{"compound": "FePd4Si2", "space_group": "R-3m", "method": "DFT-PBEsol", "enthalpy of formation [eV per atom]": -0.44}
{"compound": "AlSBr", "space_group": "R3m", "method": "rev-vdW-DF2", "enthalpy of formation [eV per atom]": -1.27}
{"compound": "Mg3N2 (magnesium nitride)", "space_group": "R-3c", "method": "PET-OMat-S (machine-learned potential)", "enthalpy of formation [eV per atom]": -0.74, "measured": "Mg3N2 (cubic, Ia-3): formation enthalpy = -461 kJ/mol"}
{"compound": "Ta2Zr2S6TeSe", "space_group": "Cm", "method": "DFT-PBEsol", "enthalpy of formation [eV per atom]": -1.20}